Calculated properties

Compound & Space group & Case & Theory & Remark & Result \\
\hline
Co1 Ta1 Ti2 & No. 40 & at the lattice parameters of Ti$_2$TaIr & HSE06 & - & calculated E$_g$ 0.00 eV \\
C$_{10}$H$_6$As$_4$O$_4$ & No. 69 & - & r²SCAN+D3(BJ) & - & mass density 2.315 g/cm^3; average nearest-neighbor distance 1.272 angstrom; a-axis length 6.487 angstrom; lattice constant b 11.87 angstrom; unit cell dimension c 18.25 angstrom; average first-shell bond length around the As site 1.857 angstrom \\
AuRh7 & Fm-3m & -2.4% uniaxial strain along [110] & LDA & - & mean density of states in a window of roughly ±0.2 eV centred on E$_F$ 1.657 states/eV per atom \\
NiCr2S4 & C2/m & - & PBEsol & - & mean atomic volume 14.5 Å³/atom \\
Ga1 Mg1 N3 Si1 & No. 9 & - & HSE06 & - & mean atomic volume 10.8 Å³/atom \\
Mo1 O6 Sr1 Te1 & No. 149 & - & PBEsol & - & lowest optical-branch frequency at the BZ center (negative for an imaginary mode) -162.2 cm⁻¹ \\
Au2 Bi1 In1 Pt1 & No. 156 & - & LDA & doubtful: it includes the strain energy of another functional's geometry & formation energy from the elements 0.07 eV/atom \\
C4 Si1 Ta2 V1 & No. 160 & - & r2SCAN & - & mean density of states in a window of roughly ±0.2 eV centred on E$_F$ 0.372 states/eV per atom \\
Fe1 Nb2 Ta3 & No. 65 & NSP calculation & HSE06 & doubtful: it includes the strain energy of another functional's geometry & relative energy vs. the run started from ferromagnetic order 555.6 meV per Fe atom \\
Al2 B6 Cr6 Ga1 & No. 12 & - & r2SCAN & - & mean density of states in a window of roughly ±0.4 eV centred on E$_F$ 0.606 states/eV per atom \\
Br3 I3 K2 S1 & No. 42 & +0.8% (001) biaxial strain & HSE06 & doubtful & hole eff. mass (directional harmonic avg.) 0.843 m_e \\
TiCl3 & - & sheet, +1% uniaxial strain along a shortest lattice vector & WC & - & calculated E$_g$ 0.00 eV \\